Computed values

We ran HSE06 hybrid DFT on trigonal C8Si7Ta (space group P3m1) and found that its theoretical band gap is 0.0 eV.
We ran r2SCAN meta-GGA on orthorhombic GeHf2O8Ti (space group Cmmm) and found that its bulk modulus is 239 GPa.
We ran MACE-MPA-0 (machine-learned potential) on trigonal BaHfPd2Sb2 (space group P-3m1) and found that its lowest optical phonon at the zone centre (negative if imaginary) is 68.84 cm⁻¹.
We ran HLE16 on orthorhombic O4Rb3Sb (space group Imm2) (keeping the Cs3SbO4 lattice) (remark: doubtful) and found that its hole mass (harmonic mean over directions) is 6.707 m_e.